{"compound": "Ru(CH2CHCH2)2(a) → Ru(CH2CHCH2)(CH2CCH2)(a) + H(a) on the Ru(0001) facet", "method": "harmonic transition-state theory on r2SCAN+rVV10//rev-vdW-DF2", "remark": "the same calculation in rev-vdW-DF2 missed its lab check on barriers; the barrier may be far too high, as the path may not begin at the reactant's lowest pose", "log10(kf/s⁻¹) at 200 °C": 7.1, "log10(kf/s⁻¹) at 300 °C": 8.3, "log10(kf/s⁻¹) at 400 °C": 9.0, "log10 of the reverse rate constant in s⁻¹ at 300 °C, per site at unit coverages": 3.4}